Simulation summary

Task: estimate the GGA-PBE result for PdFe$_2$ [I4/mmm, no. 139].
Answer: volume 13.3 Å³/atom

Task: estimate the GGA-PBE result for Li$_2$TaNbO$_6$ [R3, no. 146].
Answer: lattice constant a 5.187 Å, lattice constant c 13.96 Å, density 5.879 g/cm³, mean distance to the nearest neighbour 1.940 Å and mean distance from Li to its 6 nearest neighbours 2.178 Å

Task: estimate the PET-OMat-S+D3(BJ) (machine-learned potential) result for Cs$_2$V$_2$I$_3$Br$_3$ [P$\bar{6}$m2, no. 187] (superlattice with 1/1 periodicity).
Answer: volume 35.5 Å³/atom

Task: estimate the DFT-LDA result for CdAg [P$\bar{3}$m1, no. 164] (superlattice with 2/2 periodicity) (remark: doubtful).
Answer: density of states within about 0.4 eV of the Fermi level 0.289 states/eV per atom